Simulation summary

With a mean-field microkinetic model on RPBE//rev-vdW-DF2 (worse than guessing on published processes), we obtain for thermal ALD of W on W(110) from W((CH3)3CN)2(N(CH3)2)2, then HCHO (doses: 10 Pa for 2 s then 100 Pa for 10 s, with 5 s purges) (remark: this model missed its lab check; the model has no sink for the precursor's carbon, so any that stays limits growth; saturation is unsure, as dense layers rebuild the surface; no growth of W, with solid C favoured; that may be false, as this functional puts deposition too far uphill) a net W growth per cycle at 100 °C of 0.00 atoms/nm², a net W growth per cycle at 200 °C of 0.00 atoms/nm² and a net W growth per cycle at 300 °C of 0.00 atoms/nm².